When Co4Rh (#87) (biaxially strained by -1% in the (001) plane) is calculated with PBEsol+SOC, the near-Fermi-level density of states (DOS, window half-width ≈ 0.2 eV) is 1.265 states/eV per atom, the maximum local spin moment is 1.735 μB and the maximum absolute m_orb over all atomic sites is 0.080 μB. When LaScAl2 (#225) (constrained to the LaScZn2 lattice) is calculated with HISS, the near-Fermi-level density of states (DOS, window half-width ≈ 0.2 eV) is 0.301 states/eV per atom and the average Fermi velocity is 5.862 10⁵ m/s. When Ba2Lu2O5 (P4/mmm) (at 12 GPa) is calculated with r2SCAN, the volume is 15.6 Å³/atom. We ran PBEsol on CdGeTeO6 (#149) and found that its VRH shear modulus G is 55.13 GPa, its isotropic Young's modulus in the Voigt–Reuss–Hill (VRH) scheme is 144.9 GPa, its elastic modulus C11 is 284.4 GPa, its elastic modulus C12 is 135.9 GPa and its elastic modulus C13 is 70.93 GPa. We ran PBEsol+SOC on Hf3VN4 (Pmmm) and found that its calculated energy band gap is 0.00 eV. We ran HSE06 on AcZn2PN4 (#121) (biaxially strained by +0.75% in the (100) plane) and found that its calculated energy band gap is 2.64 eV. When Na3SH (#221) is calculated with PBEsol, the ρ is 2.020 g/cm^3, the mean nearest-neighbor separation is 2.370 Å, the length of lattice vector a is 4.378 Å and the ⟨d_NN⟩ (Na site, 2-fold coordination) is 2.189 Å. When ZnCd2STe2 (C222) is calculated with HSE06, the calculated energy band gap is 0.97 eV. When Mg4ZnAl (#97) is calculated with HSE06, the calculated energy band gap is 0.00 eV. When W2VSi2Ge (#65) (constrained to the Ti2VSi2Ge lattice) is calculated with r2SCAN+D3(BJ), the near-Fermi-level density of states (DOS, window half-width ≈ 0.2 eV) is 0.616 states/eV per atom. When Ti2MnFePt4 (#65) is calculated with HISS, the calculated energy band gap is 0.00 eV. We ran r2SCAN on Ti2W2C3 (#139) and found that its phonon contribution to the basal-plane electrical resistivity at 300 K is 38.45 μΩ cm, its phonon-induced electrical resistivity in the c direction at 300 K is 58.08 μΩ cm, its electron-phonon interaction constant lambda is 0.840 and its electron mean free path at 300 K is 2.667 nm. When Zr2MoRh (#123) is calculated with SevenNet-l3i5 (machine-learned potential) (remark: without LO-TO splitting), the highest phonon wavenumber at q = 0 (without LO–TO splitting) is 205 cm⁻¹. We ran optB86b-vdW on Pt3Cu2 (R-3m) and found that its formation energy per atom is -0.12 eV atom⁻¹. When tetragonal scheelite BiVO4 (I41/a) is calculated with HSE06, the calculated minimum vertical band gap is 3.494 eV. We ran r2SCAN on NiCu4 (#87) and found that its ρ is 9.290 g/cm^3, its mean nearest-neighbor separation is 2.499 Å, its length of lattice vector a is 5.603 Å, its c-axis length is 3.563 Å and its ⟨d_NN⟩ (Ni site, 12-fold coordination) is 2.508 Å. We ran rSCAN on Ca2MgF6 (#139) and found that its conduction-band effective mass is 0.62 mₑ. When CuGaGe2O6 (#146) is calculated with PBEsol, the B_0 is 177 GPa. When SnSi2Ge2O9 (C2) is calculated with r2SCAN, the ρ is 4.589 g/cm^3, the mean nearest-neighbor separation is 1.712 Å, the length of lattice vector a is 7.258 Å, the unit-cell edge length b is 11.36 Å, the c-axis length is 4.497 Å and the cell angle beta (conventional cell) is 115.1 deg. When wurtzite Si0.5Ge0.5 (biaxially strained by +2.4% in the (0001) plane) is calculated with r2SCAN, the strain along the (0001) plane normal is -0.521 %. When Zn2AlBiO6 (R3) is calculated with LDA (remark: doubtful: it includes the strain energy of another functional's geometry), the formation energy per atom is -1.93 eV atom⁻¹. When CdPb3SeTe3 (#160) is calculated with r2SCAN, the harmonic mean of the directional hole effective masses is 0.275 mₑ. We ran HSE06 on HgTl2PbCl4 (#12) (biaxially strained by -2% in the (100) plane) and found that its calculated minimum vertical band gap is 3.146 eV. When ZrVMo (P3m1) (on the lattice of ZrNbMo) is calculated with WC, the near-Fermi-level density of states (DOS, window half-width ≈ 0.2 eV) is 1.348 states/eV per atom and the average Fermi velocity is 2.739 10⁵ m/s.